- gaseous Mo(NH2), name: amidomolybdenum: ωB97M-V//ωB97X-D3(BJ) (remark: a structure keeps a stray imaginary mode) Mo 4d component of the MO emptied upon vertical ionization 50 %, N 2p component of the MO emptied upon vertical ionization 43 %, proportion of the orbital losing an electron on vertical ionization that is not described by the free atoms' occupied shells 7 %, root-mean-square radius of the orbital emptied on vertical ionisation 1.7 Å
- gaseous MoBr(CO)2, name: bromodicarbonylmolybdenum: ωB97M-V//ωB97X-D3(BJ) (remark: a ground state's spin is unsure) Mo 4d component of the MO emptied upon vertical ionization 52 %, O 2p component of the MO emptied upon vertical ionization 18 %, C 2p component of the MO emptied upon vertical ionization 15 %, Br 4p component of the MO emptied upon vertical ionization 7 %, Mo 5s component of the MO emptied upon vertical ionization 5 %, root-mean-square radius of the orbital emptied on vertical ionisation 1.9 Å
- gaseous MoH2F3, name: trifluorodihydridomolybdenum: ωB97M-V//ωB97X-D3(BJ) Mo 4d component of the MO emptied upon vertical ionization 76 %, F 2p component of the MO emptied upon vertical ionization 20 %, proportion of the orbital losing an electron on vertical ionization that is not described by the free atoms' occupied shells 4 %, root-mean-square radius of the orbital emptied on vertical ionisation 1.2 Å
- gaseous MoCp2F2, name: bis(cyclopentadienyl)difluoromolybdenum: ωB97M-V//ωB97X-D3(BJ) Mo 4d component of the MO emptied upon vertical ionization 68 %, C 2p component of the MO emptied upon vertical ionization 16 %, F 2p component of the MO emptied upon vertical ionization 12 %, root-mean-square radius of the orbital emptied on vertical ionisation 1.6 Å
- gaseous MoF4, name: molybdenum tetrafluoride: ωB97M-V//ωB97X-D3(BJ) Mo 4d component of the MO emptied upon vertical ionization 66 %, F 2p component of the MO emptied upon vertical ionization 28 %, proportion of the orbital losing an electron on vertical ionization that is not described by the free atoms' occupied shells 6 %, root-mean-square radius of the orbital emptied on vertical ionisation 1.3 Å
- gaseous MoSCl2, name: dichlorosulfidomolybdenum: ωB97M-V//ωB97X-D3(BJ) Mo 4d component of the MO emptied upon vertical ionization 69 %, Cl 3p component of the MO emptied upon vertical ionization 28 %, root-mean-square radius of the orbital emptied on vertical ionisation 1.6 Å
- gaseous Mo(PhEt)(CO)2, name: dicarbonyl(ethylbenzene)molybdenum: ωB97M-V//ωB97X-D3(BJ) Mo 4d component of the MO emptied upon vertical ionization 74 %, C 2p component of the MO emptied upon vertical ionization 13 %, O 2p component of the MO emptied upon vertical ionization 10 %, root-mean-square radius of the orbital emptied on vertical ionisation 1.7 Å
- gaseous MoO2(NEt2), name: (diethylamido)dioxomolybdenum: ωB97M-V//ωB97X-D3(BJ) Mo 4d component of the MO emptied upon vertical ionization 59 %, Mo 5s component of the MO emptied upon vertical ionization 19 %, O 2p component of the MO emptied upon vertical ionization 16 %, proportion of the orbital losing an electron on vertical ionization that is not described by the free atoms' occupied shells 5 %, root-mean-square radius of the orbital emptied on vertical ionisation 1.4 Å
- gaseous MoO(OMe)2, name: dimethoxooxomolybdenum: ωB97M-V//ωB97X-D3(BJ) (remark: a ground state's spin is unsure) Mo 4d component of the MO emptied upon vertical ionization 69 %, Mo 5s component of the MO emptied upon vertical ionization 22 %, O 2p component of the MO emptied upon vertical ionization 6 %, root-mean-square radius of the orbital emptied on vertical ionisation 1.4 Å